Calculated properties

[r²SCAN] α-Al2O3 in R-3c, H_i–V_Al complex, charge -2, C1 symmetry, local vibrational mode: the highest of 3, mainly a stretch of O-H: anharmonic fundamental wavenumber without mode coupling = 3161 cm-1, first overtone ν_02 (anharmonic) = 6084 cm-1, anharmonic fundamental frequency with H replaced by D = 2347 cm-1, anharmonicity-corrected H/D isotopic wavenumber ratio = 1.347, relative frequency shift due to anharmonicity Δν_anh/ν_harm = -6.5 %
[r²SCAN] cubic diamond (C), H_i–C_i complex, charge +1, Cs symmetry, local vibrational mode: the highest of 6 found about its light atoms, mainly a stretch of C-H: anharmonic fundamental wavenumber without mode coupling = 3690 cm-1, first overtone ν_02 (anharmonic) = 7269 cm-1, anharmonic fundamental frequency with H replaced by D = 2715 cm-1, anharmonicity-corrected H/D isotopic wavenumber ratio = 1.359, relative frequency shift due to anharmonicity Δν_anh/ν_harm = -2.8 %
[r²SCAN] hexagonal BN, H_i–V_B complex, at the measured lattice, charge -1, C2v symmetry, local vibrational mode: the only one, mainly a stretch of N-H: anharmonic fundamental wavenumber without mode coupling = 3006 cm-1, first overtone ν_02 (anharmonic) = 5740 cm-1, anharmonic fundamental frequency with H replaced by D = 2254 cm-1, anharmonicity-corrected H/D isotopic wavenumber ratio = 1.334, relative frequency shift due to anharmonicity Δν_anh/ν_harm = -7.6 %
[r²SCAN] c-In2O3, H_i–C_O complex, charge +1, C1 symmetry, local vibrational mode: the highest of 6, mainly a stretch of C-H (remark: the neighbours' giving way would lower it by roughly 1%): anharmonic fundamental wavenumber without mode coupling = 2707 cm-1, first overtone ν_02 (anharmonic) = 5276 cm-1, anharmonic fundamental frequency with H replaced by D = 2008 cm-1, anharmonicity-corrected H/D isotopic wavenumber ratio = 1.348, relative frequency shift due to anharmonicity Δν_anh/ν_harm = -5.0 %
[r²SCAN] InGaZnO4 in P2/m, H_i–Mg_Zn complex, Ga and Zn ordered in rows, charge +1, C1 symmetry, local vibrational mode: the highest of 3, mainly a stretch of O-H (remark: the neighbours' giving way would lower it by roughly 1%): anharmonic fundamental wavenumber without mode coupling = 3479 cm-1, first overtone ν_02 (anharmonic) = 6791 cm-1, anharmonic fundamental frequency with H replaced by D = 2559 cm-1, anharmonicity-corrected H/D isotopic wavenumber ratio = 1.360, relative frequency shift due to anharmonicity Δν_anh/ν_harm = -4.5 %
[r²SCAN] HfZrO4 in Pc, interstitial H, polar orthorhombic phase, Hf and Zr in alternate (001) planes, charge +1, C1 symmetry, local vibrational mode: the highest of 3, mainly a stretch of O-H: anharmonic fundamental wavenumber without mode coupling = 3381 cm-1, first overtone ν_02 (anharmonic) = 6567 cm-1, anharmonic fundamental frequency with H replaced by D = 2497 cm-1, anharmonicity-corrected H/D isotopic wavenumber ratio = 1.354, relative frequency shift due to anharmonicity Δν_anh/ν_harm = -5.2 %
[r²SCAN] A-La2O3, H_i–N_O complex, charge 0, at a 6-fold site of O, C3v symmetry, local vibrational mode: the highest of 2, mainly a stretch of N-H: anharmonic fundamental wavenumber without mode coupling = 3237 cm-1, first overtone ν_02 (anharmonic) = 6315 cm-1, anharmonic fundamental frequency with H replaced by D = 2396 cm-1, anharmonicity-corrected H/D isotopic wavenumber ratio = 1.351, relative frequency shift due to anharmonicity Δν_anh/ν_harm = -4.6 %
[r²SCAN] zinc-blende GaP in F-43m, Zn on Ga's site next to interstitial H, charge 0, C3v symmetry, local vibrational mode: the highest of 4, mainly a stretch of P-H (remark: the neighbours' giving way would lower it by roughly 1%): anharmonic fundamental wavenumber without mode coupling = 2396 cm-1, first overtone ν_02 (anharmonic) = 4762 cm-1, anharmonic fundamental frequency with H replaced by D = 1724 cm-1, anharmonicity-corrected H/D isotopic wavenumber ratio = 1.389, relative frequency shift due to anharmonicity Δν_anh/ν_harm = -2.1 %
[r²SCAN] α-quartz SiO2, H_i–F_O complex, charge 0, C1 symmetry, local vibrational mode: the highest of 4, mainly a stretch of Si-H: anharmonic fundamental wavenumber without mode coupling = 2464 cm-1, first overtone ν_02 (anharmonic) = 4883 cm-1, anharmonic fundamental frequency with H replaced by D = 1779 cm-1, anharmonicity-corrected H/D isotopic wavenumber ratio = 1.386, relative frequency shift due to anharmonicity Δν_anh/ν_harm = -1.9 %
[r²SCAN] wurtzite GaN, H_i–Li_Ga complex, charge -1, C3v symmetry, local vibrational mode: the highest of 6, mainly a stretch of N-H (remark: the neighbours' giving way would lower it by roughly 1%): anharmonic fundamental wavenumber without mode coupling = 3451 cm-1, first overtone ν_02 (anharmonic) = 6796 cm-1, anharmonic fundamental frequency with H replaced by D = 2535 cm-1, anharmonicity-corrected H/D isotopic wavenumber ratio = 1.361, relative frequency shift due to anharmonicity Δν_anh/ν_harm = -3.1 %
[r²SCAN] 2H-WSe2, H_i–N_Se complex, 2H polytype, at the measured lattice, charge 0, C3v symmetry, local vibrational mode: the highest of 5, mainly a stretch of N-H: anharmonic fundamental wavenumber without mode coupling = 3305 cm-1, first overtone ν_02 (anharmonic) = 6451 cm-1, anharmonic fundamental frequency with H replaced by D = 2450 cm-1, anharmonicity-corrected H/D isotopic wavenumber ratio = 1.349, relative frequency shift due to anharmonicity Δν_anh/ν_harm = -4.5 %
[r²SCAN] wurtzite AlN in P63mc, B on Al's site next to interstitial H, charge -1, Cs symmetry, local vibrational mode: the highest of 5, mainly a stretch of B-H (remark: the neighbours' giving way would lower it by roughly 2%): anharmonic fundamental wavenumber without mode coupling = 2358 cm-1, first overtone ν_02 (anharmonic) = 4654 cm-1, anharmonic fundamental frequency with H replaced by D = 1727 cm-1, anharmonicity-corrected H/D isotopic wavenumber ratio = 1.365, relative frequency shift due to anharmonicity Δν_anh/ν_harm = -2.7 %
[r²SCAN] 2H-MoS2 in P63/mmc, interstitial H next to interstitial H, 2H polytype, at the measured lattice, charge 0, Ci symmetry, local vibrational mode: the highest of 4, mainly a stretch of H-H: anharmonic fundamental wavenumber without mode coupling = 3804 cm-1, first overtone ν_02 (anharmonic) = 7289 cm-1, anharmonically corrected fundamental band position after exchange of both H for D = 2755 cm-1, anharmonicity-corrected H/D isotopic wavenumber ratio = 1.381, relative frequency shift due to anharmonicity Δν_anh/ν_harm = -7.3 %
[r²SCAN] Si2N2O in Cmc21, interstitial H, charge +1, C1 symmetry, local vibrational mode: the only one, mainly a stretch of N-H: anharmonic fundamental wavenumber without mode coupling = 3109 cm-1, first overtone ν_02 (anharmonic) = 6070 cm-1, anharmonic fundamental frequency with H replaced by D = 2298 cm-1, anharmonicity-corrected H/D isotopic wavenumber ratio = 1.353, relative frequency shift due to anharmonicity Δν_anh/ν_harm = -4.5 %
[r²SCAN] monoclinic HfO2, H_i–C_O complex, charge +3, at a 3-fold site of O, C1 symmetry, local vibrational mode: the highest of 5, mainly a stretch of C-H: anharmonic fundamental wavenumber without mode coupling = 3066 cm-1, first overtone ν_02 (anharmonic) = 6025 cm-1, anharmonic fundamental frequency with H replaced by D = 2266 cm-1, anharmonicity-corrected H/D isotopic wavenumber ratio = 1.353, relative frequency shift due to anharmonicity Δν_anh/ν_harm = -3.4 %
[r²SCAN] diamond cubic Si, H_i–Se_Si complex, charge 0, C3v symmetry, local vibrational mode: the highest of 2, mainly a stretch of Si-H (remark: a nearby empty level may soften the modes too much): anharmonic fundamental wavenumber without mode coupling = 1855 cm-1, first overtone ν_02 (anharmonic) = 3618 cm-1, anharmonic fundamental frequency with H replaced by D = 1350 cm-1, anharmonicity-corrected H/D isotopic wavenumber ratio = 1.375, relative frequency shift due to anharmonicity Δν_anh/ν_harm = -4.7 %
[r²SCAN] sphalerite (ZnS), H_i–Na_Zn complex, charge 0, C3v symmetry, local vibrational mode: the highest of 8, mainly a stretch of S-H: anharmonic fundamental wavenumber without mode coupling = 2509 cm-1, first overtone ν_02 (anharmonic) = 4903 cm-1, anharmonic fundamental frequency with H replaced by D = 1824 cm-1, anharmonicity-corrected H/D isotopic wavenumber ratio = 1.375, relative frequency shift due to anharmonicity Δν_anh/ν_harm = -4.4 %